Calculations on an O atom (neighbours Zn at 1.84 Å (which has 3 O), Ga at 1.85 Å (4 O), Zn at 1.89 Å (3 O); 2.8 Å from the defect) at an O vacancy (charge +2; the missing O was bonded to 1 In and 3 Zn; nearest metals In at 2.2 Å, Zn at 2.3 Å, Zn at 2.4 Å, Zn at 2.5 Å and Ga at 3.6 Å) in low-density a-InGaZnO<sub>4</sub> model with ρ = 5.24 g·cm⁻³ (1 eV broadening applied, energy calibrant: measured ZnO peak) with r2SCAN with half a core hole (remark: not checked against measurements; a learned potential made the glass; includes a lasting rearrangement of the glass) yield an O K-edge σ<sub>abs</sub> at peak 1 of 3 of 1.17 Mb, an O K-edge XAS peak cross-section (peak 2 of 3) of 0.75 Mb and an O K-edge NEXAFS cross section at the 3rd of 3 maxima of 0.66 Mb.